Simulation summary

r²SCAN predicts that dilute-limit S incorporation in Ta<sub>3</sub>AlC<sub>2</sub> MAX phase has a solution energy of S on the Al site of 1.70 eV, a solution energy of S on the Al site at saturation of 3.52 eV and a S_Al defect relaxation volume ΔV<sub>rel</sub> of 1.1 Å³.